Computed values

Within DFT-LDA, PdCu2Al intermetallic (#216) is found to have a density of states within about 0.2 eV of the Fermi level of 0.322 states/eV per atom and a mean Fermi velocity of 10.55 10⁵ m/s.
A (100)-oriented film of Sc5SbSe5 (about 12 Å thick (on the ordered crystal's own axes), with Bi for the outermost Sc) was studied in DFT-LDA, where its ionization energy equals 4.29 eV.
Within PET-OMat-S (machine-learned potential), a neutral vacant Ga site (VGa) (site 2 of 3) in YCu6Ga6 intermetallic (#12) (26-atom cell, from the pure elements) is found to have a defect formation energy of 1.27 eV.
Cs2HgI4 (P21) was studied in HSE06 hybrid DFT, where its theoretical widest gap near the Fermi level equals 2.958 eV and its theoretical gap between filled and empty levels equals 2.958 eV.